Computed values

With r2SCAN+rVV10, we obtain for the cobalt chromium selenide CoCrSe2 (Pmm2) a plasma frequency of 1.50 eV, a vF,rms of 2.60 ×10⁵ m/s, a resistivity–mean free path product (ρλ) of 60.3 ×10⁻¹⁶ Ω m², a lowest plasma frequency ωp of 0.07 eV, a largest principal plasma frequency of 1.90 eV and a best-axis ρλ of 37.9 ×10⁻¹⁶ Ω m².
With r2SCAN meta-GGA, we obtain for Gd2OsIrP2O2 (P-4m2) a Gd 5d orbital occupancy per atom of 1.4, a centre of gravity of the occupied Gd 5d states with respect to the Fermi energy of -4.76 eV, a Gd 4f orbital occupancy per atom of 7.1, a centre of gravity of the occupied Gd 4f states with respect to the Fermi energy of -5.24 eV, an Os 5d orbital occupancy per atom of 7.0 and a centre of gravity of the occupied Os 5d states with respect to the Fermi energy of -3.48 eV.
Calculations on Si2Te (Cmcm) with r2SCAN+rVV10 yield an ε2^inter(0.5 eV) of 0.31, an ε2^inter(0.75 eV) of 0.83, an ε2^inter(1 eV) of 0.94, an ε2^inter(1.25 eV) of 1.6, an ε2^inter(1.5 eV) of 1.2 and an ε2^inter(2 eV) of 2.0.
Calculations on La8P3NTe4 (R-3m) with r2SCAN+rVV10 yield an electric field gradient Vzz at P of -0.49 ×10²¹ V/m², a quadrupole asymmetry parameter for phosphorus of 0.69, an electric field gradient Vzz at N of 0.19 ×10²¹ V/m², a quadrupole asymmetry parameter for nitrogen of 0.00, a N NQCC (absolute value) of 0.093 MHz and a position of the highest-frequency peak in the nitrogen NQR spectrum of 0.070 MHz.
With r2SCAN+rVV10, we obtain for the silver niobium fluoride Ag2NbF8 (C2/m) a current spin polarization of -100 %.
Calculations on intermetallic Hf2TiPt (P4/mmm) with r2SCAN meta-GGA yield an E_f of -0.59 eV atom⁻¹.
Calculations on intermetallic BaSn3 (P63/mmc) with r2SCAN meta-GGA yield a shear modulus of 15.6 GPa, a modulus of elasticity in tension of 40.4 GPa, a Poisson's ratio (μ) of 0.30, a ρ of 6.34 g cm⁻³, a bulk modulus B of 32.9 GPa and a universal anisotropy index (5G_V/GR + KV/KR − 6) of 0.06.
Calculations on the barium lanthanum platinum antimonide BaLaPt2Sb2 (P-3m1) with r2SCAN+rVV10 yield a C_abs/V of a small sphere in water (400–700 nm) of 19 μm²/μm³ and a C_abs/V of a small sphere in water (700–1350 nm) of 6.9 μm²/μm³.
With r2SCAN meta-GGA, we obtain for the tungsten nickel phosphide W3NiP4 (Pm) a bandgap calculated with spin–orbit coupling (SOC) of 0.00 eV.
With r2SCAN meta-GGA, we obtain for the barium strontium ruthenium oxide Ba3SrRu2O9 (C2/c) an electron effective mass of 4.10 m₀.
With r2SCAN+rVV10, we obtain for the thallium cerium neptunium sulfide Tl2Ce2NpS6 (C2/m) an electron effective mass of 13.00 m₀.
Calculations on the cesium potassium phosphide Cs2KP (P63/mmc) with HSE06 hybrid DFT yield a calculated minimum vertical gap between the valence and conduction bands of 1.02 eV and a bandgap calculated with spin–orbit coupling (SOC) of 0.81 eV.